Calculated properties

Crystal & Symmetry & Method & Result \\
\hline
Mg-Zr-Rh-Zn compound MgZrRh$_{4}$Zn$_{2}$ & P4/mmm & DFT-r2SCAN & bare Drude plasma energy 4.79 eV; lowest plasmon frequency 14.30 eV; α$_{s}$ (opaque sample) 43 %; visible light transmittance of a 10 nm film 22 %; energy width ΔE of the hyperbolic window 0.00 eV; mean imaginary dielectric constant ε₂ due to interband transitions at wavelengths of 800 to 2500 nm 28 \\
C$_{13}$H$_{12}$O$_{4}$ & P2$_{1}$ & DFT-HSE06 & theoretical energy gap 3.8 eV \\
Ca-In-Ga compound Ca$_{4}$InGa$_{2}$ & R-3m & DFT-r2SCAN & intensity reflection coefficient at 450 nm 59 %; intensity reflection coefficient at 550 nm 59 %; intensity reflection coefficient at 633 nm 60 %; intensity reflection coefficient at 650 nm 60 % \\
HoBi(AsO$_{4}$)$_{2}$ & I-4m2 & r2SCAN shifted to the HSE06 gap & refractive index at 589 nm (E ⊥ c) 1.95; refractive index n in the crystallographic c direction at λ = 589 nm 2.02 \\
FrNa2NbSe4 & I-42m & r2SCAN+rVV10 & shortest Nb–Se distance 2.41 Å; shortest Na–Se distance 2.92 Å; shortest Fr–Se distance 3.66 Å \\
cesium barium iron fluoride (CsBa$_{2}$Fe$_{2}$F$_{11}$) & I4/mmm & r2SCAN+U & average volume per atom 17 Å3/atom \\
bismuth cadmium hafnium oxide (Bi$_{2}$CdHfO$_{6}$) & R3 & DFT-r2SCAN & energy above the ground-state hull 44 meV per atom; cohesive energy 4.90 eV atom⁻¹; density 9.08 g/cc; formation energy E$_{f}$ calculated with spin–orbit coupling (SOC) -1.899 eV atom⁻¹ \\
scandium gold antimonide (Sc$_{5}$AuSb$_{2}$) & Pbam & DFT-r2SCAN & average Bader volume per Sc atom 13.4 Å^3; average Bader volume per Au atom 38.0 Å^3; average Bader volume per Sb atom 39.1 Å^3 \\
Y3Pd3InAl2 & Amm2 & DFT-r2SCAN & average volume per atom 21 Å3/atom \\
Sr2CoScPO3 & P4/nmm & DFT-r2SCAN & plasma frequency ω$_{p}$ 2.48 eV; Fermi-surface rms average of v$_{F}$ 5.79 ×10⁵ m/s; ρ$_{0}$ × λ 46.5 ×10⁻¹⁶ Ω m²; minimum plasma energy ħω_p 0.05 eV; plasma frequency along the direction where it is highest 3.04 eV; ρλ along the most favorable axis 31.0 ×10⁻¹⁶ Ω m² \\
Ca-Mg-Zn compound Ca$_{2}$MgZn & P4/mmm & DFT-r2SCAN & incompressibility 30 GPa \\
Sr-In-Al compound Sr$_{2}$InAl$_{7}$ & P-4m2 & DFT-r2SCAN & bare Drude plasma energy 4.27 eV; lowest bare plasma energy over all polarisations 2.04 eV; lowest plasmon frequency 12.49 eV; α$_{s}$ (opaque sample) 39 %; visible light transmittance of a 10 nm film 13 %; energy width ΔE of the hyperbolic window 0.27 eV \\